| Formula | Method | Breaking C-O bond distance at the TS [Å] | Modulus of the imaginary harmonic frequency of the transition structure on a rigid slab [cm^-1] | net Bader charge of the adsorbate at the transition state [e] | E_ZPE(TS) − E_ZPE(IS) [eV] |
|---|---|---|---|---|---|
| the reaction CH2CHCH2O* → CH2CHCH2* + O* on Ru(0001) | rev-vdW-DF2 | 1.92 | 467 | -0.89 | -0.06 |